First-principles data

According to ωB97M-V//ωB97X-D3(BJ) (ωB97X-V for some structures), the gas-phase silylation Ru(Me-amd)2(CO)2 + SiH2Cl2 → Ru(Me-amd)(SiHCl2)(CO)2 + HMe-amd (HMe-amd: N,N'-dimethylacetamidine, Me-amd: N,N'-dimethylacetamidinate) (remark: not checked against measurements) has a ΔH of reaction at 298 K of -27.1 kJ/mol, a ΔG_rxn (100 °C, 1 bar) of -34.2 kJ/mol, a ΔG_rxn (200 °C, 1 bar) of -37.3 kJ/mol, a ΔG_rxn (300 °C, 1 bar) of -40.6 kJ/mol and a ΔG_rxn (400 °C, 1 bar) of -44.1 kJ/mol.
According to CCSD(T)//ωB97X-D3(BJ), the gas-phase reaction SiCl₃OCH₃ + CH₃OH → SiCl₂(OCH₃)₂ + HCl has a ΔH of reaction at 298 K of -30.4 kJ/mol.
At the r2SCAN-D4//ωB97X-D3(BJ) level, the gas-phase reaction between VOCl₃ and CH₃OH yielding the addition product V(CH₃O)(OH)Cl₃ (remark: not checked against measurements) shows a ΔH of reaction at 298 K of 13.7 kJ/mol.
At the CCSD(T)//ωB97X-D3(BJ) level, the gas-phase reaction SiHClF₂ + HF → SiHF₃ + HCl shows a ΔH of reaction at 298 K of -60.2 kJ/mol.
According to ωB97M-V//ωB97X-D3(BJ), the gas-phase protolysis Cu(dmap)2 + (CH3)2NNH2 → Cu(CH3N(CH3)NH)(dmap) + Hdmap (Hdmap: 1-dimethylamino-2-propanol, dmap: 1-dimethylamino-2-propoxide) (remark: this method missed its lab check on transition metals' reaction enthalpies) has a ΔH of reaction at 298 K of 87.0 kJ/mol, a ΔG_rxn (100 °C, 1 bar) of 73.8 kJ/mol, a ΔG_rxn (200 °C, 1 bar) of 70.8 kJ/mol, a ΔG_rxn (300 °C, 1 bar) of 67.7 kJ/mol and a ΔG_rxn (400 °C, 1 bar) of 64.7 kJ/mol.
At the PBE0-D3(BJ)//ωB97X-D3(BJ) level, gas-phase silyl group transfer between YCl₃ and SiH₂Cl₂ producing Y(SiHCl₂)Cl₂ and HCl (remark: not checked against measurements; a species has a lower isomer; an atom bridges the metal and another atom in the product) shows a ΔH of reaction at 298 K of 147.9 kJ/mol.
At the PBE0-D3(BJ)//ωB97X-D3(BJ) level, the TiCl₃ + GeH₃Cl abstraction channel of the gas-phase TiCl₄ + GeH₃ reaction (remark: the same calculation in ωB97M-V missed its lab check on transition metals' reaction enthalpies) shows a ΔH of reaction at 298 K of -40.2 kJ/mol.
According to ωB97M-V//ωB97X-D3(BJ), the gas-phase protolysis Ru(C2H5)Cp(CO)2 + PH3 → Ru(C2H5)(PH2)(CO)2 + CpH (remark: this method missed its lab check on transition metals' reaction enthalpies) has a ΔH of reaction at 298 K of 172.0 kJ/mol, a ΔG_rxn (100 °C, 1 bar) of 160.0 kJ/mol, a ΔG_rxn (200 °C, 1 bar) of 156.4 kJ/mol, a ΔG_rxn (300 °C, 1 bar) of 152.7 kJ/mol and a ΔG_rxn (400 °C, 1 bar) of 149.0 kJ/mol.
According to PW6B95-D3(BJ)//ωB97X-D3(BJ), the gas-phase protolysis SiH(N(CH3)2)3 + HCl → SiHCl(N(CH3)2)2 + HN(CH3)2 has a ΔH of reaction at 298 K of -46.2 kJ/mol.
According to PBE0-D3(BJ)//ωB97X-D3(BJ), the gas-phase protolysis Ni(CH2CHCH2)Cp + PH3 → Ni(CH2CHCH2)(PH2) + CpH (remark: the same calculation in ωB97M-V missed its lab check on transition metals' reaction enthalpies) has a ΔH of reaction at 298 K of 125.4 kJ/mol.
At the CCSD(T)//ωB97X-D3(BJ) level, the gas-phase reaction Ti(NH₂)Br₃ + NH₃ → Ti(NH₂)₂Br₂ + HBr (remark: the same calculation in ωB97M-V missed its lab check on transition metals' reaction enthalpies) shows a ΔH of reaction at 298 K of 67.2 kJ/mol.
According to r2SCAN-D4//PBE0-D3(BJ), the gas-phase reaction CHCCHCCO → CHCCCCO + H has a molar reaction enthalpy at 298 K of 309.8 kJ/mol.
According to CCSD(T)//ωB97X-D3(BJ), the bimolecular gas-phase exchange GaF₃ + SiCl(CH₃)₃ → GaClF₂ + SiF(CH₃)₃ (remark: not checked against measurements) has a ΔH of reaction at 298 K of -75.4 kJ/mol.
At the PW6B95-D3(BJ)//ωB97X-D3(BJ) level, the bimolecular gas-phase exchange WH₃F₃ + AlH₃ → WH₄F₂ + AlH₂F (remark: not checked against measurements) shows a ΔH of reaction at 298 K of -67.9 kJ/mol.
At the ωB97M-V//ωB97X-D3(BJ) level, the bimolecular gas-phase exchange AlH₂(C₂H₅) + BH₃ → AlH₃ + BH₂CH₂CH₃ (remark: not checked against measurements) shows a ΔH of reaction at 298 K of -21.6 kJ/mol, a ΔG_rxn (100 °C, 1 bar) of -22.7 kJ/mol, a ΔG_rxn (200 °C, 1 bar) of -23.2 kJ/mol, a ΔG_rxn (300 °C, 1 bar) of -23.5 kJ/mol and a ΔG_rxn (400 °C, 1 bar) of -24.0 kJ/mol.
According to ωB97M-V//ωB97X-D3(BJ), the gas-phase reaction Hf(MeCp)2(CH3)2 + cyclo[NHSiH2NHSiH2] → Hf(NHSiH2NHSiH2CH3)(MeCp)2(CH3) (second reactant: a molecular model of a silazane ring of two Si; surface modeled: silicon nitride) (remark: not checked against measurements; a structure keeps a stray imaginary mode) has a ΔH of reaction at 298 K of -155.3 kJ/mol, a ΔG_rxn (100 °C, 1 bar) of -88.8 kJ/mol, a ΔG_rxn (200 °C, 1 bar) of -69.7 kJ/mol, a ΔG_rxn (300 °C, 1 bar) of -50.6 kJ/mol and a ΔG_rxn (400 °C, 1 bar) of -31.4 kJ/mol.
At the PBE0-D3(BJ)//ωB97X-D3(BJ) level, the formation of MoH(C₆H₆)(CH₃)(CO)₂ from Mo(C₆H₆)(CO)₂ and CH₄ by gas-phase oxidative addition (remark: the same calculation in ωB97M-V missed its lab check on transition metals' reaction enthalpies; the path may end in a higher isomer of the product) shows a ΔH of reaction at 298 K of -7.8 kJ/mol.
At the PW6B95-D3(BJ)//ωB97X-D3(BJ) level, the gas-phase protolysis Ni(CH2CHCH2)Cp + CH3C(O)OH → Ni(CH3C(O)O)Cp + CH3CHCH2 (remark: the same calculation in ωB97M-V missed its lab check on transition metals' reaction enthalpies) shows a ΔH of reaction at 298 K of -55.0 kJ/mol.
At the PW6B95-D3(BJ)//ωB97X-D3(BJ) level, the gas-phase abstraction Nb((CH3)3CN)(N(CH3)2)3 + CH3 → Nb((CH3)3CN)(CH3NCH2)(N(CH3)2)2 + CH4 (remark: the same calculation in ωB97M-V missed its lab check on transition metals' reaction enthalpies) shows a ΔH of reaction at 298 K of -75.9 kJ/mol.
According to PBE0-D3(BJ)//ωB97X-D3(BJ), the gas-phase oxidative addition TaHCp2 + PH3 → TaH2(PH2)Cp2 (remark: the same calculation in ωB97M-V missed its lab check on transition metals' reaction enthalpies; strong spin-orbit coupling is left out) has a ΔH of reaction at 298 K of -143.2 kJ/mol.
According to r2SCAN-D4//ωB97X-D3(BJ), the gas-phase metathesis IrF₆ + Al(N(CH₃)₂)3 → Ir(N(CH₃)₂)F₅ + Al(N(CH₃)₂)2F (remark: not checked against measurements; spin-contaminated; strong spin-orbit coupling is left out) has a ΔH of reaction at 298 K of -251.7 kJ/mol.
At the ωB97M-V//ωB97X-D3(BJ) level, the gas-phase protolysis RuCp2 + CH3CH2OH → Ru(CH3CH2O)Cp + CpH (remark: this method missed its lab check on transition metals' reaction enthalpies) shows a ΔH of reaction at 298 K of 252.8 kJ/mol, a ΔG_rxn (100 °C, 1 bar) of 236.2 kJ/mol, a ΔG_rxn (200 °C, 1 bar) of 232.5 kJ/mol, a ΔG_rxn (300 °C, 1 bar) of 229.0 kJ/mol and a ΔG_rxn (400 °C, 1 bar) of 225.6 kJ/mol.
According to PW6B95-D3(BJ)//ωB97X-D3(BJ), the protolytic cleavage of a ligand from HfI₄ by (CH₃)₃CNH₂ yielding Hf((CH₃)₃CNH)I3 and HI in the gas phase (remark: the same calculation in ωB97M-V missed its lab check on transition metals' reaction enthalpies) has a ΔH of reaction at 298 K of 47.3 kJ/mol.
According to PBE0-D3(BJ)//ωB97X-D3(BJ), the bimolecular gas-phase exchange IrCl₃ + Al(C₂H₅)₃ → Ir(C₂H₅)Cl₂ + Al(C₂H₅)₂Cl (remark: not checked against measurements; a species has a lower, rearranged form; strong spin-orbit coupling is left out) has a ΔH of reaction at 298 K of -187.0 kJ/mol.
At the PBE0-D3(BJ)//ωB97X-D3(BJ) level, the gas-phase oxidative addition IrCl(CO)2 + CH3OH → IrH(CH3O)Cl(CO)2 (remark: the same calculation in ωB97M-V missed its lab check on transition metals' reaction enthalpies) shows a ΔH of reaction at 298 K of -31.6 kJ/mol.
At the ωB97M-V//ωB97X-D3(BJ) level, the gas-phase protolysis Co(acac)2 + H2O2 → Co(acac)(OOH) + Hacac (Hacac: acetylacetone (enol), acac: acetylacetonate) (remark: this method missed its lab check on transition metals' reaction enthalpies) shows a ΔH of reaction at 298 K of 102.0 kJ/mol, a ΔG_rxn (100 °C, 1 bar) of 86.9 kJ/mol, a ΔG_rxn (200 °C, 1 bar) of 82.8 kJ/mol, a ΔG_rxn (300 °C, 1 bar) of 78.6 kJ/mol and a ΔG_rxn (400 °C, 1 bar) of 74.5 kJ/mol.
According to r2SCAN-D4//ωB97X-D3(BJ), the gas-phase reaction BBr₃ + CH₃CH₂OH → BBr₂OCH₂CH₃ + HBr has a ΔH of reaction at 298 K of -81.3 kJ/mol.
At the PBE0-D3(BJ)//ωB97X-D3(BJ) level, the gas-phase ligand exchange Cu(dmap)2 + SiH2I2 → Cu(dmap)I + SiH2IOCH(CH2N(CH3)2)(CH3) (dmap: 1-dimethylamino-2-propoxide) (remark: not checked against measurements) shows a ΔH of reaction at 298 K of -72.0 kJ/mol.
At the PW6B95-D3(BJ)//ωB97X-D3(BJ) level, the bimolecular gas-phase exchange SiH₂I₂ + SiCl₄ → SiHClI₂ + SiHCl₃ (remark: not checked against measurements) shows a ΔH of reaction at 298 K of -2.3 kJ/mol.
At the PW6B95-D3(BJ)//ωB97X-D3(BJ) level, the gas-phase abstraction Ti(CH3CH(CH3)O)4 + H → Ti(CH3CH(CH2)O)(CH3CH(CH3)O)3 + H2 (remark: the same calculation in ωB97M-V missed its lab check on transition metals' reaction enthalpies) shows a ΔH of reaction at 298 K of -2.8 kJ/mol.
At the CCSD(T)//ωB97X-D3(BJ) level, the gas-phase ligand exchange MgCp2 + AlH3 → MgHCp + AlH2Cp (remark: not checked against measurements) shows a ΔH of reaction at 298 K of 81.4 kJ/mol.
At the ωB97M-V//ωB97X-D3(BJ) level, the Al(C₂H₄)(C₂H₅)₂ + HF abstraction channel of the gas-phase F + Al(C₂H₅)₃ reaction shows a ΔH of reaction at 298 K of -200.9 kJ/mol, a ΔG_rxn (100 °C, 1 bar) of -205.2 kJ/mol, a ΔG_rxn (200 °C, 1 bar) of -207.3 kJ/mol, a ΔG_rxn (300 °C, 1 bar) of -209.5 kJ/mol and a ΔG_rxn (400 °C, 1 bar) of -211.9 kJ/mol.